DFT results

Si dangling bond back-bonded to three C atoms near the Al₂O₃/4H-SiC(0001) interface, 0.9 Å into the 4H-SiC from interface 1, the Si face, (0001), of 4H-SiC against Al2O3, total charge +1, reaction: among the atoms of Si-H + H in a bond of the channel, a step that breaks C-H, Si-H and Al-O and forms O-H
functional: HISS
remark: one path at one site in one model; a more direct path may be much lower; an end point may not be fully relaxed; more than one step, with one saddle converged; not checked against measurements
energy of the transition state relative to the neutral dangling bond alone, H2 in the gas and a hole at the valence edge of 4H-SiC: -1.37 eV